When S on As's site next to Sn on Ga's site in zinc-blende GaAs (F-43m) (charge 0) is calculated with r2SCAN, the average net Bader charge of 2 gallium atoms at a distance of 5.9 Å from the defect centre is 0.67 e.
When Ca on Ga's site next to Si on Ga's site in beta-Ga2O3 (C2/m) (charge 0, on the Ga site with 6 O at 1.94 to 2.07 Å and the Ga site with 4 O at 1.84 to 1.87 Å) is calculated with r2SCAN, the Bader charge on a single Ga atom at 4.2 Å from the defect centre is 2.00 e and the Bader charge on a single O atom at 4.9 Å from the defect centre is -1.30 e.